At the DFT-r2SCAN level, a Si dangling bond (backed by three O) with added SH near the interface of SiO2 on Si0.75Ge0.25(001) strained to Si (3.6 Å into the amorphous SiO2 from interface 2) (remark: one site in one model; shallow levels aren't counted; a lower structure may be missing; its depth differs with its charge) shows a q (E_VBM ≤ EF ≤ E_CBM, Si0.75Ge0.25) of 0.00 e.